DFT results

According to r2SCAN, the Ge_{Sn} defect (site 3 of 3) in hexagonal ScMn6Sn6 (space group #191) (1 of 18 replaced) has a density of electronic states g(E) within roughly 0.4 eV on either side of the Fermi level of 0.681 states/eV per atom, a spin polarization P close to the Fermi level of -43.40 %, a total magnetic moment per cell of 60.03 μ_B and a maximum site-projected spin moment of 3.713 μ_B.
At the r2SCAN level, tetragonal ZrFe4Si2 (space group #136) shows a density of electronic states g(E) within roughly 0.4 eV on either side of the Fermi level of 0.651 states/eV per atom, a spin polarization P close to the Fermi level of -21.16 % and a maximum site-projected spin moment of 2.501 μ_B.